DFT results

Formula & Symmetry & Functional & Bulk resistivity at room temperature [μΩ cm] & experiment \\
\hline
tetragonal CaNi₂Si₂ & No. 139 & r2SCAN meta-GGA & 13.0 & - \\
Cu3Au-type Ni₃Pt & - & DFT (PBEsol) & 3.7 & - \\
orthorhombic CaGa₂Ni & No. 63 & r2SCAN meta-GGA & 18.0 & - \\
orthorhombic B₄C₄Nb₇ & No. 71 & r2SCAN meta-GGA & 28.0 & - \\
cubic Fe₅Rh₃ & No. 229 & DFT (PBEsol) & 4.3 & - \\
orthorhombic Ge₂Ni & No. 64 & r2SCAN meta-GGA & 17.0 & - \\
MgPt5P & P4/mmm & PBEsol + spin-orbit coupling & 20.0 & - \\
tetragonal GeIn₂La & No. 99 & r2SCAN meta-GGA & 30.0 & - \\
L12 Ir₃Ta & - & r2SCAN meta-GGA & 7.8 & - \\
hexagonal LaPt₅ & No. 191 & PBEsol + spin-orbit coupling & 31.0 & - \\
NiAs-type RhTe & - & r2SCAN meta-GGA & 25.0 & - \\
tetragonal Cu₃Ni & No. 139 & r2SCAN meta-GGA & 2.4 & Cu0.75Ni0.25 (alloy, Fm-3m): resistivity 30.6 μΩ cm (polycrystal, 293 K, annealed, nominal composition) \\